| formula | symmetry | method | result |
|---|---|---|---|
| C3H9AlCl2OSi | P21/c | r2SCAN+rVV10 | mean Bader basin volume V_Bader of Al 4.1 Å^3; mean Bader basin volume V_Bader of H 7.4 Å^3; mean Bader basin volume V_Bader of Si 4.2 Å^3; mean Bader basin volume V_Bader of C 15.0 Å^3; mean Bader basin volume V_Bader of O 16.5 Å^3; mean Bader basin volume V_Bader of Cl 36.7 Å^3 |
| Ti3IrN | Imma | r²SCAN | mean Bader basin volume V_Bader of Ti 9.5 Å^3; mean Bader basin volume V_Bader of Ir 28.2 Å^3; mean Bader basin volume V_Bader of N 11.2 Å^3 |
| Mg(NH3)(H5BN)2 | P21/c | r2SCAN+rVV10 | mean Bader basin volume V_Bader of N 16.1 Å^3; mean Bader basin volume V_Bader of H 6.8 Å^3; mean Bader basin volume V_Bader of Mg 5.3 Å^3; mean Bader basin volume V_Bader of B 2.9 Å^3 |
| Sc4NiSi8 | Pmm2 | r²SCAN | mean Bader basin volume V_Bader of Sc 10.7 Å^3; mean Bader basin volume V_Bader of Ni 14.9 Å^3; mean Bader basin volume V_Bader of Si 19.2 Å^3 |